We ran rVV10 on an atomically thin sheet of Sb3ScSe4Te2 (Pm) (1 ML) and found that its calculated smallest direct gap is 1.094 eV.
We ran PBEsol on the Mg2S2Te3Zn3(11-20) surface (R3m) (d_slab = 6.3 Å) and found that its ionization energy is 5.6 eV.